Calculated properties

Formula & System & Method & Remark & Shortest distance across the vacancy, N-N [Å] \\
\hline
Ti vacancy in a stack of amorphous HfO2 between TiN(001) electrodes & electrode side of interface 1, 4.2 Å from the interface, 6 N neighbours, 8.6×10¹³ /cm² & r2SCAN & one site in one model & 3.07 \\